PET-OMat-S (machine-learned potential) predicts that Al7As6N (R3m, rhombohedral) has a C11 of -628.5 GPa, a C12 of 802.0 GPa, a C13 of 37.07 GPa, a C33 of 157.7 GPa and a C44 of -43.53 GPa.
r2SCAN meta-GGA gives Ru2V (Immm, orthorhombic) (using the VNi2 cell parameters) an average nearest-neighbor distance of 2.488 Å and an avg. NN distance at the Ru site (12 neighbors) of 2.505 Å.
DFT (PBEsol) gives TiMoGe2Si2 (Amm2) (-1% uniaxial strain along [001]) an average DOS within approximately ±0.2 eV of the Fermi level of 0.418 states/eV per atom, a strain energy per atom of 1.494 meV per atom and a uniaxial stress σ (positive in tension) of -3.275 GPa.
r2SCAN meta-GGA predicts that Ba2AgCuTe2F2 (P-4m2) (at 1 GPa) has a ΔV/V of -1.990 %.